Calculated properties

Task: estimate the GGA-PBEsol result for Au_Ir (next to 2 Ir, 2 Ni and 6 Si) in Ir2PtNiSi4 [Pm] (1 in 8).
Answer: density of states within about 0.4 eV of the Fermi level 0.241 states/eV per atom

Q: What does GGA-PBEsol give for W_Ta (next to 3 Ag, 3 Cu and 6 Ta) in Ta2AgCu3 [P3m1] (12.5% W)?
A: The density of states within about 0.4 eV of the Fermi level is 0.564 states/eV per atom.

Q: What does GGA-PBE give for Ag substituting for Cu in Heusler LuCu2In [Fm-3m] (25% Ag)?
A: The density of states within about 0.4 eV of the Fermi level is 0.353 states/eV per atom.

Task: estimate the optB88-vdW result for Sb_Sn (next to 4 Si) in Si5Ge3Sn2 [R3m] (25% Sb).
Answer: density of states within about 0.4 eV of the Fermi level 0.218 states/eV per atom

Q: What does r²SCAN give for Ni2CuSn [Amm2]?
A: The density of states within about 0.4 eV of the Fermi level is 0.581 states/eV per atom.

Task: estimate the GGA-PBE result for TaNb2Ru9 [P-3m1].
Answer: density of states within about 0.4 eV of the Fermi level 1.098 states/eV per atom

Task: estimate the r²SCAN+SOC result for Zr3TaC4 [Pm-3m].
Answer: density of states within about 0.4 eV of the Fermi level 0.215 states/eV per atom

Q: What does GGA-PBE give for WMoN2 [R3]?
A: The density of states within about 0.4 eV of the Fermi level is 0.450 states/eV per atom.

Task: estimate the GGA-PBE result for neutral v_C in Hf2InC MAX phase (32-atom cell).
Answer: density of states within about 0.4 eV of the Fermi level 0.348 states/eV per atom

Q: What does GGA-PBEsol give for a neutral N interstitial in Pt [Fm-3m] (27-atom cell)?
A: The density of states within about 0.4 eV of the Fermi level is 1.231 states/eV per atom.

Task: estimate the LDA result for Ba4BiP [Cmcm].
Answer: density of states within about 0.4 eV of the Fermi level 0.617 states/eV per atom

Q: What does GGA-PBE give for B substituting for C in Li2CSe3 [P63/mcm] (25% B) (remark: doubtful)?
A: The density of states within about 0.4 eV of the Fermi level is 0.242 states/eV per atom.

Q: What does LDA give for Ta substituting for W in NbW2CN2 [P-6m2] (under -2.4% of biaxial strain in the (0001) plane (on the ordered crystal's own axes), 1 in 8)?
A: The density of states within about 0.4 eV of the Fermi level is 0.216 states/eV per atom.

Q: What does r²SCAN give for L12 FeNi3 [Pm-3m]?
A: The density of states within about 0.4 eV of the Fermi level is 0.543 states/eV per atom, the spin polarisation near the Fermi level is -53.75 % and the largest spin moment on one atom is 3.303 μB.
Experimentally, it has an ordered moment of 3.1 μB (single crystal, for Fe, 300 K, atomically ordered, neutron scattering).

Task: estimate the r²SCAN+rVV10 result for Zr2CS MAX phase.
Answer: density of states within about 0.4 eV of the Fermi level 0.211 states/eV per atom

Task: estimate the GGA-PBEsol result for N_C (next to 6 V) in MnVCS [P3m1] (12.5% N).
Answer: density of states within about 0.4 eV of the Fermi level 0.721 states/eV per atom, spin polarisation near the Fermi level 7.07 %, net spin moment of the cell 13.84 μB and largest spin moment on one atom 1.945 μB